Calculated properties

Al2SeS (space group No. 187), C substitutional on Al (C_Al) (next to 1 Al and 3 S), 1 out of 16 by PET-OMat-S+D3(BJ) (machine-learned potential) → ΔE_sub 5.09 eV
InGa2N3 (100) surface (space group No. 36), thickness t = 5.0 Å by WC (remark: doubtful: it includes the strain energy of another functional's geometry) → E_surf 1.86 J m⁻²
InGaAlAs3 (space group No. 186) by r2SCAN → unit-cell edge length a 4.100 angstrom, c-axis length 20.32 angstrom, density 4.898 g/cc, mean nearest-neighbour distance 2.487 angstrom, shortest interatomic distance d_min 2.452 angstrom
KCNS (space group Pbcm) by PBE → calculated VBM–CBM gap 4.10 eV
CoCuGaAs (010) surface (space group No. 31), thickness t = 11.5 Å by PBEsol → average DOS within approximately ±0.2 eV of the Fermi level 0.619 states/eV per atom
InGa2As2Sb (space group No. 44), Si substitutional on Ga (Si_Ga), -1% biaxial strain in the (001) plane (indexed on the ordered cell), 25% Si doping by PBEsol → unit-cell edge length a 4.149 angstrom, unit-cell parameter b 12.54 angstrom, c-axis length 5.986 angstrom, average of the 4 shortest interatomic distances from the doping site 2.457 angstrom, relative change in volume per atom -0.240 %
InGaSe2 (110) surface (space group No. 123), thickness t = 11.3 Å by PBEsol+D3(BJ) → average DOS within approximately ±0.2 eV of the Fermi level 0.400 states/eV per atom
zincite (ZnO) by PW91 → formation energy -1.51 eV per atom; vs lab value: formation enthalpy = -348.3 kJ/mol (zincite, 298 K)